Calculated properties

Q: What does r²SCAN+rVV10 give for Hf3N [R-3c]?
A: The volume per atom is 17.2 Å^3/atom.

Q: What does DFT (r2SCAN) give for Heusler Co2VGa?
A: The signed spin polarisation of the current (majority +, minority −) is 100 %, the minimum plasma frequency over all directions is 2.81 eV, the maximum plasma frequency over all directions is 2.81 eV, the ρ0λ is 22.6 10⁻¹⁶ Ω m², the best-axis resistivity scaling figure of merit ρ0 × λ is 22.6 10⁻¹⁶ Ω m² and the ρλ along the worst axis is 22.6 10⁻¹⁶ Ω m².